Simulation summary

Calculations on Y2PtTe2 (space group R-3m) with r2SCAN+rVV10 yield a total magnetic moment per atom of 0.00 μ_B/atom.
With DFT-r2SCAN, we obtain for MgHgIn (space group I4mm) a mean atomic volume of 23.1 Å3/atom.
Calculations on KLiO (space group Cmce) with r2SCAN+U yield a computed direct band gap of 3.25 eV.
Calculations on CsAgZnTe2 (space group Cmme) with r2SCAN+rVV10 yield a mean atomic volume of 33.9 Å3/atom.
Calculations on CaIrZnH6 (space group F-43m) (no spin) with DFT-r2SCAN yield a density ρ of 5.94 g/cm^3, a cohesive energy per atom of 3.01 eV atom⁻¹ and a N(EF) of 0.634 per eV per atom.
With a constant relaxation time in r2SCAN with spin-orbit coupling, we obtain for berndtite (SnS2) (space group P-3m1) (temperature: 600, doping: 20) a S (n-type, 10²⁰ cm⁻³, 600 K, constant τ) of -280 uV/K and a constant-relaxation-time thermoelectric power for 10²⁰ holes/cm³ at 600 K of 435 uV/K.
With DFT-r2SCAN, we obtain for YbSi2 (space group P6/mmm) a mean atomic volume of 18.3 Å3/atom.
Calculations on Sb2AsS2 (space group C2/m) with r2SCAN+D4 yield a ΔEf of -0.22 eV atom⁻¹.
With r2SCAN+rVV10, we obtain for LiYSe2 (space group R-3m) a density ρ of 4.62 g/cm^3, a formation energy ΔEcp relative to the most competing phases of -60 meV/atom and a cohesive energy per atom of 4.81 eV atom⁻¹.
With r2SCAN+rVV10 with independent particles and HSE06's gap, we obtain for Ba2CdAs2 (space group Cmc21) (gap: HSE06, wavelength: 589, thickness: 500) a polarization anisotropy of the absorption onset of 0.42 eV, a linear absorption coefficient at a wavelength of 589 nm of 9.00 per μm, a photovoltaic efficiency limit for an absorber thickness of 500 nm of 26.4 % and an independent-particle electronic dielectric constant of 9.37.
Calculations on langbeinite-type Rb2Mg2W3O12 with DFT-r2SCAN yield a clamped-ion dielectric permittivity ε(∞) of 2.73, a lowest zone-center optical phonon frequency of -28 cm⁻¹ and a highest zone-centre vibrational frequency including the LO shift of 998 cm⁻¹.
With DFT-r2SCAN, we obtain for MgBeAs2 (space group C2/m) a ΔEf of -0.31 eV atom⁻¹.